Calculations on aqueous [MoF(OH)3(H2O)2]⁻ (octahedral, quartet) with ωB97M-V/SMD//B3LYP-D4 with 12 explicit outer waters yield a net intrinsic atomic orbital charge of the outer-sphere water molecules of -0.39 e. With r2SCAN+rVV10//rev-vdW-DF2, we obtain for the reaction CHNH2* → CHNH* + H* on Si-terminated ZrSi2(021) (axes c < a < b) (remark: not checked against measurements) a ΔE of reaction with adsorbates at infinite separation of -0.30 eV. Calculations on the reaction [C2H3N3]* + Ru(tmm)(CO)3 → [C2H3N3]Ru(tmm)(CO)2* + CO (Ru(tmm)(CO)3 = tricarbonyl(trimethylenemethane)ruthenium) at a full inhibitor layer of 1,2,4-triazole (bound by triazole → C2H3N3*; 3.8 per nm²), less one molecule per cell, on bare Ru(0001) (1.57 nm² cell, gas at 10 Pa) with transition-state theory on r2SCAN+rVV10 (remark: not checked against measurements; from a constrained structure, not a true saddle; the rate leaves out the wait in a deeper state, so may be far too fast; the top may be a constrained point on the way into the layer; with estimated vibrations) yield a log10(ν / s⁻¹) of the reaction out of the adsorbed state at 250 °C of 12.8 and a log10 k<sub>fwd</sub> (k<sub>fwd</sub> in s⁻¹, adsorbed reactant) at 250 °C of 12.1. Calculations on adsorbed CH<sub>3</sub>CH<sub>2</sub>CHCH<sub>2</sub> on Mo(110) with rev-vdW-DF2 yield a closest C(ads)–Mo(surf) contact of 2.18 Å, a closest H(ads)–Mo(surf) contact of 2.03 Å, a maximum C-H bond length within the adsorbate of 1.16 Å and a longest intra-adsorbate C-C bond length of 1.53 Å. With r2SCAN+rVV10, we obtain for a Ge dangling bond back-bonded to three Si atoms near the SiO<sub>2</sub>/relaxed Si<sub>0.75</sub>Ge<sub>0.25</sub>(001) interface (0.5 Å into the Si0.75Ge0.25 from interface 2, total charge 0, reaction: Ge• + H2 → Ge-H + H) (remark: one path at one site in one model; the released atom ends up bonded, not free; the reactants have a lower arrangement; the same calculation in HSE06 missed its lab check) an energy change from the isolated neutral dangling bond and gaseous H<sub>2</sub> to the initial state of 0.68 eV. With DD-r2SCAN, we obtain for a vacancy of O next to a vacancy of O in HfSiO4 [I41/amd] (in its lowest form at each charge) (remark: not checked against measurements) a relaxation volume in charge state +4 with the Fermi level at the valence band maximum of 5.1 Å^3, a relaxation volume of the defect with charge +4, electron chemical potential at the CBM of 20.6 Å^3, a dE_f/dε_∥ ((001) biaxial strain, tension positive, charge state +4, E<sub>F</sub> = E<sub>VBM</sub>) of -120 meV/% and a dE_f/dε (uniaxial stress ∥ [100], tensile ε > 0, q = +4, E<sub>F</sub> = E<sub>VBM</sub>) of -57 meV/%. With PBEsol on r2SCAN geometries, we obtain for the (111) lamella of four hexagonal-stacked layers in BeSe [No. 216] (both faces together) a change in electron potential energy across the fault in the direction of the cation face of -0.030 eV. Calculations on a substitutional N atom in Si (charge +1, no free-carrier scattering, 1e20 defects/cm³) with r2SCAN + T-matrix and Boltzmann transport (remark: this method missed its lab check on dopants that give free carriers) yield a lattice thermal conductivity κ<sub>L</sub> at 300 K in the mass-only approximation for defect scattering of 149 W/mK and a lattice thermal conductivity at 300 K with defect scattering from force-constant changes only of 125 W/mK. Calculations on the polar o-phase of HfO<sub>2</sub> (Pca2₁) ((011) film at -2% biaxial strain, lowest unconstrained path found for polarization reversal in 32 formula units) with r2SCAN (remark: not checked against measurements; the path passes a structure below both polar states) yield a polarisation switching barrier of 25.0 meV per formula unit. Calculations on the gas-phase ligand exchange InF3 + BH3 → InHF2 + BH2F with ωB97X-D3(BJ) yield an entropy of reaction at 298 K and 1 bar of 17.1 J/(mol K) and a ZPE contribution to the enthalpy of reaction of 1.7 kJ mol⁻¹. With rev-vdW-DF2 on r2SCAN+rVV10 geometries, we obtain for one Fe atom on free-standing monolayer 1H-MoS2 with two neighbouring empty S columns (remark: not checked against measurements; assumes that the spin changes freely; leaving the opening costs more) an energy barrier for passing through the monolayer from the landing site of 1.50 eV. With ωB97M-V//ωB97X-D3(BJ), we obtain for the gas-phase ion-pair dissociation e⁻ + CoCl<sub>2</sub>(OH) → CoCl(OH)⁺ + Cl⁻ + e⁻ (remark: not checked against measurements) a thermochemical threshold E<sub>th</sub>(0 K) of 8.43 eV. Calculations on the gas-phase dissociative ionization e⁻ + SbMe2(NCO) → SbMe2⁺ + NCO + 2 e⁻ with r2SCAN-D4//ωB97X-D3(BJ) (remark: not checked against measurements) yield a thermochemical threshold E<sub>th</sub>(0 K) of 11.01 eV. With r2SCAN-D4//ωB97X-D3(BJ), we obtain for the gas-phase dissociative ionization e⁻ + CF2BrI → CFBrI⁺ + F + 2 e⁻ a thermochemical threshold E<sub>th</sub>(0 K) of 12.49 eV. With ωB97M-V/C-PCM//B3LYP-D4, we obtain for Si–O bond cleavage in Si(OSiH<sub>3</sub>)<sub>2</sub>Cl-OSiH<sub>3</sub> (a cluster model of SiO<sub>2</sub>) by HF in aqueous solution (3 further explicit waters, etchant at 1 mol/L, associative path) (remark: this method missed its lab check) a Gibbs free energy of activation ΔG‡ at 25 °C for the greatest climb from the reactants or any previously reached minimum of 61.1 kJ mol⁻¹ and a per-bond log10 TST rate (rate in s⁻¹) for 1 M etchant at T = 25 °C of 2.1. With r2SCAN, we obtain for F at an interstitial site adjacent to O at an interstitial site in Ge (at the measured lattice, charge +1) a Bader charge of one Ge atom 1.3 Å from the defect center of 0.95 e, a Bader charge of one Ge atom 2.2 Å from the defect center of 0.40 e, a q<sub>Bader</sub>(Ge) at 3.1 Å from the defect centre (mean of 2 atoms, lower-valued of 2 distinct sets there) of -0.02 e, a Ge QTAIM charge (single atom, 3.1 Å from the defect centre, higher-valued of 2 site types there) of 0.52 e, an average net Bader charge of 2 germanium atoms at a distance of 3.4 Å from the defect centre of 0.01 e and a Bader charge of one Ge atom 3.7 Å from the defect center of 0.05 e. Calculations on an O atom (bonded to 2 In and 1 Zn; 3.22 Å from the defect) at an O vacancy holding one H (charge +1; as H on metal; the missing O was bonded to 1 In, 1 Ga and 1 Zn; nearest metals Ga at 1.8 Å, In at 2.1 Å, Zn at 2.4 Å, In at 3.2 Å and Zn at 3.3 Å) in amorphous phase of In-Ga-Zn-O with 4:2:3 cation stoichiometry with r2SCAN (remark: such values missed their lab check; a learned potential made the glass) yield a ¹⁷O QCC (C_Q) of 5.05 MHz and a quadrupolar asymmetry of 0.64. Calculations on HfO<sub>2</sub>, tetragonal, S.G. P42/nmc, cation sites 6.25% Al and 6.25% Nb (clamped to the polar phase's (001) plane at +2% biaxial strain, in its own lowest orientation, one quasi-random Hf28Al2Nb2O64 cell) with r2SCAN+rVV10 (remark: the tetragonal cell is distorted, and is tetragonal only on average) yield a volumetric mass density of 9.573 g/cm^3 and an effective polar phonon frequency ω<sub>eff</sub> of 282 cm-1. With rev-vdW-DF2//r2SCAN+rVV10, we obtain for the removal of one surface atom as AgI(g) on silver (111) surface, bare before adsorption, with 1.2 × 10¹⁴ I atoms/cm² adsorbed (0.86 nm² cell) (remark: not checked against measurements; an upper bound) a removal energy at the easiest site found, with any ligands taken from the surface of 3.37 eV. With r2SCAN-D4//ωB97X-D3(BJ), we obtain for the gas-phase dissociative electron attachment e⁻ + BHBr → BBr⁻ + H (remark: not checked against measurements) a thermochemical threshold E<sub>th</sub>(0 K) of 2.63 eV. With rev-vdW-DF2//r2SCAN+rVV10, we obtain for the etch step CHF3(g) → CHF2 (on 1 Ir) + F (on 1 Ir) (CHF3 breaking its C-F bond) on clean Ir(111) slab (1.02 nm² cell) (remark: not checked against measurements; a structure isn't fully relaxed) an intrinsic activation energy (relative to the adsorbed reactant) of 1.84 eV, a transition-state energy vs. reactants at infinite separation of 1.68 eV, an energy barrier for the back reaction of 1.64 eV and an effective activation energy E<sub>a</sub>,eff (largest uphill climb from any state to a later one) of 1.84 eV. With HSE06, we obtain for Al at an interstitial site in MgO a shortest Al–O separation, defect charge +3 of 1.72 Å, a shortest Al–O separation, defect charge +2 of 1.75 Å and a shortest Al–O separation, defect charge +1 of 1.80 Å. Calculations on polar orthorhombic (Pca21) Hf0.5Zr0.5O2 with Ga on 6.25% of the cation sites and Ta on 6.25% of the cation sites (stress-free, one quasi-random Hf14Zr14Ga2Ta2O64 cell, uniform polarization reversal with the polar and spacer layers swapping roles) with LDA (remark: the same calculation in r2SCAN+rVV10 missed its lab check; another path to the same state is lower; real films switch at far lower fields) yield an intrinsic switching field from the maximum slope of the energy path, forward of 17.9 MV/cm and an E<sub>c</sub>,int from the path's maximum slope, backward direction of 15.9 MV/cm. Calculations on polar orthorhombic (Pca21) HfO2 with Fe on 12.5% of the cation sites and compensating vacancies on 3.12% of the O sites (stress-free, one quasi-random Hf28Fe4O62 cell) with PBEsol (remark: not checked against measurements) yield a lattice parameter a of 5.225 Å, a b-axis lattice constant of 5.004 Å and a c-axis length of 5.043 Å.